- O vacancy with added N near the amorphous SiO2/amorphous InGaZnO4 interface, 6.3 Å into the a-InGaZnO4 from interface 2: HSE06 hybrid DFT (remark: one site in one model; an unsure charge correction; a lower structure may be missing; includes a wider rearrangement of the stack; not checked against measurements) binding energy (positive if bound) relative to a free N atom (charge +2 before and after) 2.33 eV